{"formula": "Mg4ZrSnO8", "sg": "P2/m", "xc": "DFT-PBEsol", "compression modulus [GPa]": 140}
{"formula": "Mg4GeS5", "sg": "I4", "xc": "DFT-r2SCAN", "cell volume per atom [Å3/atom]": 18.2}
{"formula": "Sr2SiO4", "sg": "P21/m", "xc": "DFT-PBEsol", "remark": "without LO-TO splitting", "highest Γ-point phonon frequency [1/cm]": 898}
{"formula": "TaCo2Ga", "sg": "Fm-3m", "case": "-2.4% isotropic strain within the (001) plane", "xc": "DFT-HSE06", "magnetization M [Bohr magnetons per atom]": 0.50}
{"formula": "HfZr2TiN2", "sg": "Amm2", "xc": "DFT (LDA)", "remark": "doubtful: it includes the strain energy of another functional's geometry", "heat of formation [eV atom⁻¹]": -1.68}
{"formula": "Zn2Sn2S3Se", "sg": "Cm", "xc": "DFT-r2SCAN", "electron effective mass m* [m0]": 0.41}
{"formula": "Ca2OS", "sg": "R-3m", "xc": "DFT-PBEsol", "Debye temperature from elastic constants [K]": 512.9}
{"formula": "AgAl5", "sg": "P1", "case": "constrained to the MgAl5 lattice", "xc": "DFT-PBEsol", "calculated VBM–CBM gap [eV]": 0.00}